At the r2SCAN+U level, Nd2CuO4 (space group Cmce, no. 64) shows a mean Bader basin volume (Nd) of 16.4 Å³, a mean Bader basin volume (Cu) of 8.2 Å³ and a mean Bader basin volume (O) of 12.7 Å³.
According to r2SCAN meta-GGA, K2TlNpO5 (space group Immm, no. 71) has a mean Bader basin volume (K) of 20.1 Å³, a mean Bader basin volume (Tl) of 31.4 Å³, a mean Bader basin volume (Np) of 12.9 Å³ and a mean Bader basin volume (O) of 16.1 Å³.
At the r2SCAN+rVV10 level, LiAg2RhBr6 (space group R3) shows a mean Bader basin volume (Li) of 3.9 Å³, a mean Bader basin volume (Ag) of 19.7 Å³, a mean Bader basin volume (Rh) of 14.7 Å³ and a mean Bader basin volume (Br) of 32.0 Å³.
At the r2SCAN+rVV10 level, NiTeSe (space group Cm, no. 8) shows a mean Bader basin volume (Ni) of 11.3 Å³, a mean Bader basin volume (Te) of 28.2 Å³ and a mean Bader basin volume (Se) of 23.6 Å³.
At the r2SCAN meta-GGA level, GdTa3O9 (space group Pnma) shows a mean Bader basin volume (Gd) of 14.2 Å³, a mean Bader basin volume (Ta) of 8.9 Å³ and a mean Bader basin volume (O) of 12.5 Å³.
According to r2SCAN meta-GGA, YW3B4 (space group Pmm2) has a mean Bader basin volume (Y) of 13.8 Å³, a mean Bader basin volume (W) of 14.7 Å³ and a mean Bader basin volume (B) of 9.0 Å³.
At the r2SCAN meta-GGA level, KNb3O6(SeO3)2 (space group Pbcm, no. 57) shows a mean Bader basin volume (K) of 20.1 Å³, a mean Bader basin volume (Nb) of 9.3 Å³, a mean Bader basin volume (Se) of 15.0 Å³ and a mean Bader basin volume (O) of 14.9 Å³.
At the r2SCAN+U level, Ba3FeO5 (space group Fmmm, no. 69) shows a mean Bader basin volume (Ba) of 23.2 Å³, a mean Bader basin volume (Fe) of 8.9 Å³ and a mean Bader basin volume (O) of 15.4 Å³.